Simulation summary

Q: What does r2SCAN meta-GGA give for the (111) surface of ZnSn3O4 (Fm-3m)?
A: The E_surf is 0.28 J m-2.

Task: estimate the r²SCAN+rVV10 result for the Pt3TiO8(0001) surface (No. 166).
Answer: E_surf 0.23 J m-2

Q: What does r2SCAN meta-GGA give for the TiSnO4(110) surface (No. 30)?
A: The E_surf is 1.43 J m-2.

Task: estimate the r2SCAN meta-GGA result for the (101) surface of PON (I212121) (remark: may be polar).
Answer: E_surf 2.02 J m-2

Q: What does r²SCAN+rVV10 give for the In4As3Te(111) surface (No. 121)?
A: The E_surf is 0.46 J m-2.

Task: estimate the r2SCAN meta-GGA result for the Fe3Si(100) surface (No. 223).
Answer: E_surf 2.30 J m-2

Q: What does r²SCAN+rVV10 give for the CsNaY3(O2)F9(11-20) surface (No. 187)?
A: The E_surf is 0.78 J m-2.

Task: estimate the r2SCAN meta-GGA result for the Mg3Al3N5(11-20) surface (No. 160).
Answer: E_surf 1.82 J m-2

Task: estimate the r²SCAN+rVV10 result for the AgZn2GaTe4(101) surface (No. 121).
Answer: E_surf 0.51 J m-2

Task: estimate the r2SCAN meta-GGA result for the ZrTi5N6(131) surface (No. 12).
Answer: E_surf 1.47 J m-2

Task: estimate the r²SCAN+rVV10 result for the (102) surface of PSe (P21/c).
Answer: E_surf 0.15 J m-2

Q: What does r2SCAN meta-GGA give for the monoclinic AlNbO4(110) surface?
A: The E_surf is 0.98 J m-2.